ωB97M-V/SMD//B3LYP-D4 with no outer waters run on aqueous [Ce(C10H12N2O8)(H2O)2]⁻, distorted dodecahedral, doublet, ligand bound by 2 amine N and 4 carboxyl O; ligand, in any protonation state: ethylenediaminetetraacetate finished: q_IAO(Ce) = 1.34 e, intrinsic atomic orbital charge on the ethylenediaminetetraacetate ligand = -2.63 e, average IAO charge per water ligand = 0.15 e, highest IAO charge on any H atom = 0.426 e, net spin population (α − β) on Ce = 1.01
ωB97M-V/SMD//B3LYP-D4 with no outer waters run on aqueous species Ce(C2H4NO2)2(H2O)5⁺, tricapped trigonal prismatic, doublet, ligand bound by 2 amine N and 2 carboxyl O; ligand, in any protonation state: glycinate finished: q_IAO(Ce) = 1.36 e, mean intrinsic atomic orbital charge per glycinate ligand = -0.56 e, average IAO charge per water ligand = 0.15 e, highest IAO charge on any H atom = 0.426 e, net spin population (α − β) on Ce = 1.01